Simulation summary

monoclinic Tl3AsSeS2 (Cm) | DFT-PBEsol (remark: doubtful: the cell and its end members may not have kept one structure) | excess enthalpy over a mechanical mixture of R3m Tl3AsSe3 and R3m Tl3AsS3: -0.234 meV per atom
monoclinic Tl3AsSe2S (Cm) | PW91 (remark: doubtful: it includes the strain energy of another functional's geometry) | excess enthalpy over a mechanical mixture of R3m Tl3AsSe3 and R3m Tl3AsS3: 1.377 meV per atom